DFT results

## rhombohedral LaAlO3(01-12) deposited on Rh(100)
r2SCAN+rVV10 results
remark: this method missed its lab check
film k-value (static, out-of-plane): 26.2

## BaZrO3(100) deposited on VN(100)
r2SCAN+rVV10 results
remark: carriers leaked into the film; it rests on a soft mode; this method missed its lab check
film k-value (static, out-of-plane): 48.9